Formula, Symmetry, Case, Functional, Result
delafossite LaCuO2, R-3m, "(01-12) surface, ending in O over LaCu, from the bulk band edges", r2SCAN meta-GGA, conduction band minimum below the vacuum level 1.7 eV
monoclinic HfO2, -, Zr-on-Hf substitution paired with a Zr-on-Hf substitution, r2SCAN meta-GGA, minimum computed energy of the pair at 4.54 Å relative to the pair at its shortest separation (total charge 0) 0.00 eV
HgGeSe, "Pmn2_1, orthorhombic", "(010) slab, terminated by Hg over Ge, from the bulk band edges", HSE06 hybrid DFT, conduction band minimum below the vacuum level 4.1 eV
Ba4SrSn5O15, P4/mmm, "(001) surface, ending in BaO over SnO2, BaO, SnO2, BaO, SnO2 and BaO, from the bulk band edges", HSE06 hybrid DFT, ionization energy 4.6 eV